Simulation summary

When Hf2SnS5Se [Cm] is calculated with PET-OMat-S+D3(BJ) (machine-learned potential), the shear modulus (Hill average) is 22.90 GPa, the Young's modulus (Hill average) is 57.07 GPa and the Poisson's ratio (Hill average) is 0.246.